We ran HSE06 on interstitial F in wurtzite CdSe (P63mc) and found that its nearest-neighbour distance dNN of F (neighbour: Se), charge +1 is 1.85 Å.